{"formula": "K₂BiAsSnS₆", "sg": "P3, No. 143", "case": "+1% biaxial strain in the (0001) plane", "xc": "r²SCAN", "volume per atom [Å^3/atom]": 28}
{"formula": "ordered Cd₀.₅Hg₀.₅S", "sg": "R3m, No. 160", "xc": "r²SCAN", "volume per atom [Å^3/atom]": 26}